DFT results

When the reaction Hf-O + CH3OH → Hf-OCH3 + H-O of one molecule with one Hf-O bond in vitreous HfSiO₄ (single site chosen for a low-energy product: bond length 1.87 Å, Hf under attack with 6 O neighbors, departing O with 2 Hf neighbors and a bond angle of 149°) is calculated with PBE0-D3(BJ) on r2SCAN+rVV10 geometries (remark: a learned potential made the glass; the attacked bond doesn't fully break), the calculated Γ-point band gap of the cell at the transition state is 6.57 eV and the calculated Γ-point electronic gap of the cell in the reaction's final state is 6.66 eV.